First-principles data

rhombohedral V3N2 (R-3c, No. 167), anion: N
functional: DFT (r2SCAN)
reaction energy for hydrolysis to NH3: -0.98 eV per H₂O